r²SCAN+U run on FeSeO₄F (space group P-1), at 300 K finished: lattice thermal conductivity = 3.8 W/(m K), isotopically pure lattice thermal conductivity = 3.8 W/(m K), lattice thermal conductivity in 100 nm grains = 3.0 W/(m K), lattice thermal diffusivity = 1.7 mm²/s, isochoric heat capacity = 2.31 MJ/(m³ K), heat capacity weighted anharmonic linewidth percent of frequency = 2.5
r2SCAN run on Ga₂BaO₄ (space group Cmc2₁), at 600 K finished: lattice thermal conductivity = 1.4 W/(m K), isotopically pure lattice thermal conductivity = 1.4 W/(m K), lattice thermal conductivity in 100 nm grains = 1.2 W/(m K), lattice thermal diffusivity = 0.57 mm²/s, isochoric heat capacity = 2.52 MJ/(m³ K), heat capacity weighted anharmonic linewidth percent of frequency = 5.3
r²SCAN+rVV10 run on BiCa₃As (space group Pmmn), at 300 K finished: lattice thermal conductivity (a) = 1.0 W/(m K), lattice thermal conductivity (b) = 1.0 W/(m K), lattice thermal conductivity (c) = 0.67 W/(m K)
r²SCAN+rVV10 run on Y₂BaS₄ (space group Cmcm), at 300 K finished: lattice thermal conductivity (a) = 4.5 W/(m K), lattice thermal conductivity (b) = 2.8 W/(m K), lattice thermal conductivity (c) = 2.8 W/(m K)